Within Boltzmann equation in r2SCAN, CuPt-ordered InGaP₂ is found to have a Wigner coherence term as a fraction of the total lattice thermal conductivity at room temperature (r2SCAN, Boltzmann transport) of 0.00 %, a lattice thermal conductivity anisotropy ratio κ_max/κ_min at room temperature (BTE, r2SCAN) of 1.08, a minimum principal component of κph(300 K) from the BTE at the r²SCAN level of 42.45 W/mK, a mean relative phonon linewidth at room temperature (BTE, r2SCAN) of 0.50 % and a lattice thermal conductivity (κxx + κyy + κzz)/3 at room temperature in r2SCAN of 44.6 W/mK.

Within Boltzmann equation in r2SCAN+rVV10, Mg₂CdZn₂Se₅ (Imm2) is found to have a Wigner coherence term as a fraction of the total lattice thermal conductivity at room temperature (r2SCAN, Boltzmann transport) of 2.17 %, a lattice thermal conductivity anisotropy ratio κ_max/κ_min at room temperature (BTE, r2SCAN) of 1.63, a minimum principal component of κph(300 K) from the BTE at the r²SCAN level of 4.89 W/mK, an average frequency-normalised phonon broadening at room temperature from r2SCAN including dispersion interactions of 1.1 % and a lattice thermal conductivity (κxx + κyy + κzz)/3 at room temperature (r2SCAN, BTE) of 6.47 W/mK.

chalcopyrite ZnGeP₂ (I4̄2d) was studied in Boltzmann equation in r2SCAN, where its Wigner coherence term as a fraction of the total lattice thermal conductivity at room temperature (r2SCAN, Boltzmann transport) equals 0.51 %, its lattice thermal conductivity anisotropy ratio κ_max/κ_min at room temperature (BTE, r2SCAN) equals 1.00, its minimum principal component of κph(300 K) from the BTE at the r²SCAN level equals 41.56 W/mK, its mean relative phonon linewidth at room temperature (BTE, r2SCAN) equals 0.71 %, its lattice thermal conductivity (κxx + κyy + κzz)/3 at room temperature (r2SCAN, BTE) equals 41.60 W/mK and its r²SCAN κl,avg at room temperature and grain size d = 20 nm equals 4.58 W/mK. In experiments on it, the thermal conductivity is 0.35 W/(cm K) (chalcopyrite, single crystal).

Within Boltzmann equation in r2SCAN, MgBeSn₂P₄ (I4̄) is found to have a Wigner coherence term as a fraction of the total lattice thermal conductivity at room temperature (r2SCAN, Boltzmann transport) of 0.26 %, a lattice thermal conductivity anisotropy ratio κ_max/κ_min at room temperature (BTE, r2SCAN) of 1.04, a minimum principal component of κph(300 K) from the BTE at the r²SCAN level of 20.09 W/mK, a mean relative phonon linewidth at room temperature (BTE, r2SCAN) of 0.47 % and a lattice thermal conductivity (κxx + κyy + κzz)/3 at room temperature in r2SCAN of 20.6 W/mK.